Computed values

According to DD-r2SCAN, W incorporated on the In sublattice (W_In) in monoclinic ZnGaInO₄ (space group P2/m, No. 10) (ordered cation arrangement, at the In site with 6 O nearest neighbours, mean distance 2.19 Å, net magnetization 0 μB in charge state +3 and 1 μB in charge state +2) (remark: from an extrapolated curve; such barriers missed their lab check, and real ones can be far lower) has a height of the crossing point above the initial-state minimum in the configuration coordinate diagram, electron capture at q = +3 of 0.04 eV. According to HSE06, Sr incorporated on the Hf sublattice adjacent to H at an interstitial site (Sr_Hf–Hᵢ) in monoclinic HfO₂ (total magnetization (μB): 1 for q = 0, 0 for q = -1) (remark: one charge is never the lowest (negative U); such barriers missed their lab check, and real ones can be far lower) has a height of the crossing point above the initial-state minimum in the configuration coordinate diagram, electron capture at q = 0 of 1.22 eV. According to r2SCAN, interstitial C in alpha-Al2O3 (space group R-3c) (net spin 1 μB at charge +1 and 0 μB at charge 0, in a metastable form at charge 0) (remark: one charge is never the lowest (negative U); one vibration describes it poorly; such barriers missed their lab check, and real ones can be far lower) has a height of the crossing point above the initial-state minimum in the configuration coordinate diagram, electron capture at q = +1 of 0.19 eV, an Eb (Marcus), electron capture, q = +1 of 0.13 eV, a classical barrier for hole capture at charge state 0 (configuration-coordinate diagram) of 1.15 eV and a Marcus barrier for hole capture in charge state 0 of 0.10 eV. According to DD-r2SCAN, Ge incorporated on the Si sublattice (Ge_Si) in α-quartz SiO₂ (space group P3₂21, No. 154) (total magnetization (μB): 0 for q = 0, 1 for q = -1) (remark: the same atoms are lower as another defect; one vibration describes it poorly; from an extrapolated curve; such barriers missed their lab check, and real ones can be far lower) has a height of the crossing point above the initial-state minimum in the configuration coordinate diagram, electron capture at q = 0 of 0.26 eV and an Eb (Marcus), electron capture, q = 0 of 0.21 eV. At the DD-r2SCAN level, Ru on C's site in C (space group Fd-3m) (net spin 1 μB at charge +1 and 0 μB at charge 0) (remark: such barriers missed their lab check, and real ones can be far lower) shows a classical barrier for hole capture at charge state 0 (configuration-coordinate diagram) of 0.23 eV and a Marcus barrier for hole capture in charge state 0 of 0.12 eV. According to DD-r2SCAN, C incorporated on the O sublattice (C_O) in monoclinic Ga₂O₃ (O site type: 3 × Ga at mean 1.91 Å, spin polarization 1 μB at q = +3 and 0 μB at q = +2, metastable minimum used for q = +2) (remark: it has rearranged away from the named sites; one charge is never the lowest (negative U); such barriers missed their lab check, and real ones can be far lower) has a height of the crossing point above the initial-state minimum in the configuration coordinate diagram, electron capture at q = +3 of 0.04 eV and an Eb (Marcus), electron capture, q = +3 of 0.03 eV. According to HSE06, Rh incorporated on the Zr sublattice (Rh_Zr) in m-ZrO₂ (total magnetization (μB): 2 for q = +1, 1 for q = 0) (remark: the host also self-traps holes; such barriers missed their lab check, and real ones can be far lower) has a classical barrier for hole capture at charge state 0 (configuration-coordinate diagram) of 0.03 eV and a Marcus barrier for hole capture in charge state 0 of 0.01 eV. At the r2SCAN level, Ni incorporated on the Si sublattice (Ni_Si) in 3C-SiC (space group F4̄3m, No. 216) (total magnetization (μB): 2 for q = 0, 3 for q = -1) (remark: such barriers missed their lab check, and real ones can be far lower) shows a height of the crossing point above the initial-state minimum in the configuration coordinate diagram, electron capture at q = 0 of 0.30 eV, an Eb (Marcus), electron capture, q = 0 of 0.39 eV and a Marcus barrier for hole capture in charge state -1 of 0.37 eV. At the HISS level, interstitial Ge in diamond-cubic Ge (space group Fd-3m) (net spin 0 μB at charge +2 and 1 μB at charge +1) (remark: one charge is never the lowest (negative U); one vibration describes it poorly; such barriers missed their lab check, and real ones can be far lower) shows a classical barrier for hole capture at charge state +1 (configuration-coordinate diagram) of 0.03 eV. At the DD-r2SCAN level, Ge incorporated on the N sublattice (Ge_N) in beta-Si₃N₄ (space group P6₃/m, No. 176) (N site type: 3 × Si at mean 1.73 Å, spin polarization 1 μB at q = 0 and 0 μB at q = -1, metastable minimum used for q = -1) (remark: one charge is never the lowest (negative U); such barriers missed their lab check, and real ones can be far lower) shows a height of the crossing point above the initial-state minimum in the configuration coordinate diagram, electron capture at q = 0 of 0.66 eV and an Eb (Marcus), electron capture, q = 0 of 0.64 eV. At the HISS level, Pt at an interstitial site (Ptᵢ) in wurtzite GaN (space group P6₃mc, No. 186) (total magnetization (μB): 0 for q = +2, 1 for q = +1) (remark: such barriers missed their lab check, and real ones can be far lower) shows a classical barrier for hole capture at charge state +1 (configuration-coordinate diagram) of 0.01 eV and a Marcus barrier for hole capture in charge state +1 of 0.00 eV. At the HISS level, Al incorporated on the Si sublattice (Al_Si) in sinoite (Si₂N₂O) (total magnetization (μB): 2 for q = +1, 1 for q = 0) (remark: such barriers missed their lab check, and real ones can be far lower) shows a classical barrier for hole capture at charge state 0 (configuration-coordinate diagram) of 0.10 eV. According to r2SCAN, substitutional Sn adjacent to a lattice vacancy (Sn_Si–V_Si) in c-Si (total magnetization (μB): 2 for q = 0, 1 for q = -1) (remark: it has rearranged away from the named sites; the spin is unsure; from an extrapolated curve; such barriers missed their lab check, and real ones can be far lower) has a classical barrier for hole capture at charge state -1 (configuration-coordinate diagram) of 1.97 eV. At the r2SCAN level, C incorporated on the N sublattice (C_N) in wurtzite AlN (total magnetization (μB): 1 for q = +4, 0 for q = +3) (remark: it has rearranged away from the named sites; one charge is never the lowest (negative U); the spin is unsure; a lower electronic state was found; an unsure charge correction; one charge would lose its carrier to a band; such barriers missed their lab check, and real ones can be far lower) shows a classical barrier for hole capture at charge state +3 (configuration-coordinate diagram) of 0.37 eV and a Marcus barrier for hole capture in charge state +3 of 0.35 eV.